1. pseudomorphic Fe on Ta(110): rev-vdW-DF2 (remark: the same calculation in r2SCAN+rVV10 missed its lab check on wetting) formation energy per atom of monolayer 1 relative to the unstrained bulk metal (negative = wetting) 0.14 eV, ΔE per atom for adding monolayer 2 from unstrained bulk metal 0.22 eV, ΔE per atom for adding monolayer 3 from unstrained bulk metal 0.41 eV, change in surface free energy from the first ML at 0 K, with the metal chemical potential set to the bulk metal 0.28 J/m^2, −E_ads per atom for the first monolayer, relative to free atoms (positive = bound) 4.90 eV, ΔE_bury per atom (first ML beneath one substrate layer) 0.06 eV
2. pseudomorphic Mo film on monolayer WSe2: r2SCAN+rVV10 (remark: this method missed its lab check on wetting) formation energy per atom of monolayer 1 relative to the unstrained bulk metal (negative = wetting) 3.76 eV, ΔE per atom for adding monolayer 2 from unstrained bulk metal -0.77 eV, ΔE per atom for adding monolayer 3 from unstrained bulk metal 1.31 eV, change in surface free energy from the first ML at 0 K, with the metal chemical potential set to the bulk metal 6.38 J/m^2, −E_ads per atom for the first monolayer, relative to free atoms (positive = bound) 2.23 eV
3. pseudomorphic Fe on Rh(111): PBEsol (remark: the same calculation in r2SCAN+rVV10 missed its lab check on wetting) formation energy per atom of monolayer 1 relative to the unstrained bulk metal (negative = wetting) 0.23 eV, change in surface free energy from the first ML at 0 K, with the metal chemical potential set to the bulk metal 0.60 J/m^2, −E_ads per atom for the first monolayer, relative to free atoms (positive = bound) 5.42 eV, ΔE_bury per atom (first ML beneath one substrate layer) -0.38 eV
4. Ir lattice-matched in-plane to an Pt(110) substrate: PBEsol (remark: the same calculation in r2SCAN+rVV10 missed its lab check on wetting) formation energy per atom of monolayer 1 relative to the unstrained bulk metal (negative = wetting) 0.72 eV, ΔE per atom for adding monolayer 2 from unstrained bulk metal 0.02 eV, ΔE per atom for adding monolayer 3 from unstrained bulk metal 0.11 eV, change in surface free energy from the first ML at 0 K, with the metal chemical potential set to the bulk metal 1.06 J/m^2, −E_ads per atom for the first monolayer, relative to free atoms (positive = bound) 7.66 eV, ΔE_bury per atom (first ML beneath one substrate layer) -0.44 eV
5. pseudomorphic Rh/TaC(100) with a clean substrate surface: RPBE (remark: the same calculation in r2SCAN+rVV10 missed its lab check on wetting) formation energy per atom of monolayer 1 relative to the unstrained bulk metal (negative = wetting) 0.38 eV, ΔE per atom for adding monolayer 2 from unstrained bulk metal 0.51 eV, ΔE per atom for adding monolayer 3 from unstrained bulk metal -0.02 eV, change in surface free energy from the first ML at 0 K, with the metal chemical potential set to the bulk metal 0.61 J/m^2, −E_ads per atom for the first monolayer, relative to free atoms (positive = bound) 4.61 eV
6. Ni lattice-matched in-plane to an Ti(0001) substrate: RPBE (remark: the same calculation in r2SCAN+rVV10 missed its lab check on wetting; the slab's magnetism may be an artefact) formation energy per atom of monolayer 1 relative to the unstrained bulk metal (negative = wetting) -0.41 eV, ΔE per atom for adding monolayer 2 from unstrained bulk metal 0.75 eV, ΔE per atom for adding monolayer 3 from unstrained bulk metal 0.35 eV, change in surface free energy from the first ML at 0 K, with the metal chemical potential set to the bulk metal -0.86 J/m^2, −E_ads per atom for the first monolayer, relative to free atoms (positive = bound) 4.54 eV, ΔE_bury per atom (first ML beneath one substrate layer) 0.29 eV
7. pseudomorphic Co on Ni(111): rev-vdW-DF2 (remark: the same calculation in r2SCAN+rVV10 missed its lab check on wetting) formation energy per atom of monolayer 1 relative to the unstrained bulk metal (negative = wetting) 0.11 eV, change in surface free energy from the first ML at 0 K, with the metal chemical potential set to the bulk metal 0.33 J/m^2, −E_ads per atom for the first monolayer, relative to free atoms (positive = bound) 5.06 eV, ΔE_bury per atom (first ML beneath one substrate layer) -0.15 eV
8. pseudomorphic Os on Ag(111): PBEsol (remark: the same calculation in r2SCAN+rVV10 missed its lab check on wetting) formation energy per atom of monolayer 1 relative to the unstrained bulk metal (negative = wetting) 2.28 eV, ΔE per atom for adding monolayer 2 from unstrained bulk metal -0.34 eV, ΔE per atom for adding monolayer 3 from unstrained bulk metal 0.11 eV, change in surface free energy from the first ML at 0 K, with the metal chemical potential set to the bulk metal 5.13 J/m^2, −E_ads per atom for the first monolayer, relative to free atoms (positive = bound) 7.18 eV, ΔE_bury per atom (first ML beneath one substrate layer) -0.44 eV
9. pseudomorphic W/ZrN(100) with a clean substrate surface: RPBE (remark: the same calculation in r2SCAN+rVV10 missed its lab check on wetting) formation energy per atom of monolayer 1 relative to the unstrained bulk metal (negative = wetting) 2.68 eV, ΔE per atom for adding monolayer 2 from unstrained bulk metal -1.01 eV, ΔE per atom for adding monolayer 3 from unstrained bulk metal 0.46 eV, change in surface free energy from the first ML at 0 K, with the metal chemical potential set to the bulk metal 4.10 J/m^2, −E_ads per atom for the first monolayer, relative to free atoms (positive = bound) 4.98 eV
10. Al lattice-matched in-plane to an Fe(100) substrate: PBEsol (remark: the same calculation in r2SCAN+rVV10 missed its lab check on wetting) formation energy per atom of monolayer 1 relative to the unstrained bulk metal (negative = wetting) -1.26 eV, ΔE per atom for adding monolayer 2 from unstrained bulk metal 0.00 eV, ΔE per atom for adding monolayer 3 from unstrained bulk metal 0.01 eV, change in surface free energy from the first ML at 0 K, with the metal chemical potential set to the bulk metal -2.60 J/m^2, −E_ads per atom for the first monolayer, relative to free atoms (positive = bound) 5.07 eV, ΔE_bury per atom (first ML beneath one substrate layer) 0.65 eV
11. Ta lattice-matched in-plane to an Ti(0001) substrate: r2SCAN+rVV10 (remark: this method missed its lab check on wetting; the slab's magnetism may be an artefact) formation energy per atom of monolayer 1 relative to the unstrained bulk metal (negative = wetting) 0.50 eV, ΔE per atom for adding monolayer 2 from unstrained bulk metal 0.07 eV, ΔE per atom for adding monolayer 3 from unstrained bulk metal 0.11 eV, change in surface free energy from the first ML at 0 K, with the metal chemical potential set to the bulk metal 1.08 J/m^2, −E_ads per atom for the first monolayer, relative to free atoms (positive = bound) 7.80 eV, ΔE_bury per atom (first ML beneath one substrate layer) -0.29 eV
12. pseudomorphic Ir film on the bare W-terminated WC(0001) surface: PBEsol (remark: the same calculation in r2SCAN+rVV10 missed its lab check on wetting) formation energy per atom of monolayer 1 relative to the unstrained bulk metal (negative = wetting) -0.82 eV, ΔE per atom for adding monolayer 2 from unstrained bulk metal 0.70 eV, ΔE per atom for adding monolayer 3 from unstrained bulk metal 0.24 eV, change in surface free energy from the first ML at 0 K, with the metal chemical potential set to the bulk metal -1.80 J/m^2, −E_ads per atom for the first monolayer, relative to free atoms (positive = bound) 9.20 eV
13. Al lattice-matched in-plane to an Re(0001) substrate: r2SCAN+rVV10 (remark: this method missed its lab check on wetting) formation energy per atom of monolayer 1 relative to the unstrained bulk metal (negative = wetting) -0.99 eV, ΔE per atom for adding monolayer 2 from unstrained bulk metal -0.13 eV, ΔE per atom for adding monolayer 3 from unstrained bulk metal 0.07 eV, change in surface free energy from the first ML at 0 K, with the metal chemical potential set to the bulk metal -2.42 J/m^2, −E_ads per atom for the first monolayer, relative to free atoms (positive = bound) 4.73 eV, ΔE_bury per atom (first ML beneath one substrate layer) 0.86 eV
14. Fe lattice-matched in-plane to an Au(110) substrate: rev-vdW-DF2 (remark: the same calculation in r2SCAN+rVV10 missed its lab check on wetting; a form with a torn or sheared substrate is lower) formation energy per atom of monolayer 1 relative to the unstrained bulk metal (negative = wetting) 1.00 eV, change in surface free energy from the first ML at 0 K, with the metal chemical potential set to the bulk metal 1.32 J/m^2, −E_ads per atom for the first monolayer, relative to free atoms (positive = bound) 4.03 eV
15. V lattice-matched in-plane to an W(110) substrate: RPBE (remark: the same calculation in r2SCAN+rVV10 missed its lab check on wetting) formation energy per atom of monolayer 1 relative to the unstrained bulk metal (negative = wetting) -0.33 eV, ΔE per atom for adding monolayer 2 from unstrained bulk metal -0.09 eV, ΔE per atom for adding monolayer 3 from unstrained bulk metal 0.00 eV, change in surface free energy from the first ML at 0 K, with the metal chemical potential set to the bulk metal -0.74 J/m^2, −E_ads per atom for the first monolayer, relative to free atoms (positive = bound) 5.17 eV, ΔE_bury per atom (first ML beneath one substrate layer) 0.04 eV
16. Ir lattice-matched in-plane to an Ru(0001) substrate: rev-vdW-DF2 (remark: the same calculation in r2SCAN+rVV10 missed its lab check on wetting) formation energy per atom of monolayer 1 relative to the unstrained bulk metal (negative = wetting) -0.29 eV, ΔE per atom for adding monolayer 2 from unstrained bulk metal 0.09 eV, ΔE per atom for adding monolayer 3 from unstrained bulk metal 0.03 eV, change in surface free energy from the first ML at 0 K, with the metal chemical potential set to the bulk metal -0.72 J/m^2, −E_ads per atom for the first monolayer, relative to free atoms (positive = bound) 8.00 eV, ΔE_bury per atom (first ML beneath one substrate layer) 0.31 eV
17. Rh lattice-matched in-plane to an Au(111) substrate: RPBE (remark: the same calculation in r2SCAN+rVV10 missed its lab check on wetting) formation energy per atom of monolayer 1 relative to the unstrained bulk metal (negative = wetting) 1.06 eV, ΔE per atom for adding monolayer 2 from unstrained bulk metal 0.07 eV, ΔE per atom for adding monolayer 3 from unstrained bulk metal 0.20 eV, change in surface free energy from the first ML at 0 K, with the metal chemical potential set to the bulk metal 2.23 J/m^2, −E_ads per atom for the first monolayer, relative to free atoms (positive = bound) 3.92 eV, ΔE_bury per atom (first ML beneath one substrate layer) -0.51 eV
18. Rh lattice-matched in-plane to an Nb(110) substrate: rev-vdW-DF2 (remark: the same calculation in r2SCAN+rVV10 missed its lab check on wetting) formation energy per atom of monolayer 1 relative to the unstrained bulk metal (negative = wetting) -0.51 eV, ΔE per atom for adding monolayer 2 from unstrained bulk metal 0.67 eV, ΔE per atom for adding monolayer 3 from unstrained bulk metal 0.23 eV, change in surface free energy from the first ML at 0 K, with the metal chemical potential set to the bulk metal -1.07 J/m^2, −E_ads per atom for the first monolayer, relative to free atoms (positive = bound) 6.62 eV, ΔE_bury per atom (first ML beneath one substrate layer) 0.21 eV
19. pseudomorphic Rh/ZrN(100) with a clean substrate surface: RPBE (remark: the same calculation in r2SCAN+rVV10 missed its lab check on wetting) formation energy per atom of monolayer 1 relative to the unstrained bulk metal (negative = wetting) 0.75 eV, ΔE per atom for adding monolayer 2 from unstrained bulk metal 0.46 eV, ΔE per atom for adding monolayer 3 from unstrained bulk metal -0.26 eV, change in surface free energy from the first ML at 0 K, with the metal chemical potential set to the bulk metal 1.15 J/m^2, −E_ads per atom for the first monolayer, relative to free atoms (positive = bound) 4.23 eV
20. pseudomorphic W film on TiN(111), with the next N layer fully replaced by O: RPBE (remark: the same calculation in r2SCAN+rVV10 missed its lab check on wetting; an idealized termination) formation energy per atom of monolayer 1 relative to the unstrained bulk metal (negative = wetting) 2.45 eV, ΔE per atom for adding monolayer 2 from unstrained bulk metal -0.02 eV, ΔE per atom for adding monolayer 3 from unstrained bulk metal 0.59 eV, change in surface free energy from the first ML at 0 K, with the metal chemical potential set to the bulk metal 5.08 J/m^2, −E_ads per atom for the first monolayer, relative to free atoms (positive = bound) 5.20 eV
21. Ru lattice-matched in-plane to an Ni(100) substrate: r2SCAN+rVV10 (remark: this method missed its lab check on wetting) formation energy per atom of monolayer 1 relative to the unstrained bulk metal (negative = wetting) 0.60 eV, ΔE per atom for adding monolayer 2 from unstrained bulk metal 0.72 eV, ΔE per atom for adding monolayer 3 from unstrained bulk metal 0.51 eV, change in surface free energy from the first ML at 0 K, with the metal chemical potential set to the bulk metal 1.61 J/m^2, −E_ads per atom for the first monolayer, relative to free atoms (positive = bound) 6.07 eV, ΔE_bury per atom (first ML beneath one substrate layer) -0.01 eV
22. Nb lattice-matched in-plane to an Re(0001) substrate: RPBE (remark: the same calculation in r2SCAN+rVV10 missed its lab check on wetting) formation energy per atom of monolayer 1 relative to the unstrained bulk metal (negative = wetting) 0.10 eV, change in surface free energy from the first ML at 0 K, with the metal chemical potential set to the bulk metal 0.24 J/m^2, −E_ads per atom for the first monolayer, relative to free atoms (positive = bound) 6.28 eV, ΔE_bury per atom (first ML beneath one substrate layer) 0.33 eV
23. W lattice-matched in-plane to an Nb(100) substrate: r2SCAN+rVV10 (remark: this method missed its lab check on wetting) formation energy per atom of monolayer 1 relative to the unstrained bulk metal (negative = wetting) 0.99 eV, ΔE per atom for adding monolayer 2 from unstrained bulk metal 0.14 eV, ΔE per atom for adding monolayer 3 from unstrained bulk metal 0.23 eV, change in surface free energy from the first ML at 0 K, with the metal chemical potential set to the bulk metal 1.47 J/m^2, −E_ads per atom for the first monolayer, relative to free atoms (positive = bound) 7.36 eV, ΔE_bury per atom (first ML beneath one substrate layer) -0.96 eV
24. pseudomorphic Ru on Ti(0001): RPBE (remark: the same calculation in r2SCAN+rVV10 missed its lab check on wetting; the slab's magnetism may be an artefact; includes a change of the substrate itself) formation energy per atom of monolayer 1 relative to the unstrained bulk metal (negative = wetting) -0.45 eV, ΔE per atom for adding monolayer 2 from unstrained bulk metal 0.96 eV, change in surface free energy from the first ML at 0 K, with the metal chemical potential set to the bulk metal -0.95 J/m^2, −E_ads per atom for the first monolayer, relative to free atoms (positive = bound) 6.43 eV, ΔE_bury per atom (first ML beneath one substrate layer) -0.09 eV